DFT results

[PBE+D3(BJ)] CsCl-type caesium iodide: static dielectric constant = 7 [experiment: static permittivity 6.59]
[GGA-PBE] GaIn2P3 in I-4m2: density = 4.432 g/cm³, mean distance to the nearest neighbour = 2.493 Å, lattice constant a = 4.097 Å, lattice constant c = 17.51 Å, mean distance from the In site to its 4 nearest neighbours = 2.561 Å
[MS2] monoclinic GeSc₂Se₂Te₂ in C2, monoclinic (remark: doubtful: it includes the strain energy of another functional's geometry): formation energy = -1.0 eV/atom
[GGA-PBEsol] hexagonal cesium cadmium tribromide, [0001] axis strained by +1%, remaining dimensions unchanged: lowest optical phonon at the zone centre (negative if imaginary) = 18.37 cm⁻¹, mean electronic relative permittivity = 3.539, long-wavelength refractive index (mean over directions) = 1.881, birefringence (extraordinary less ordinary index) = 0.048 [experiment: unstrained CsCdBr3 (hexagonal, P63/mmc): refractive index 1.76 (at 1000 nm)]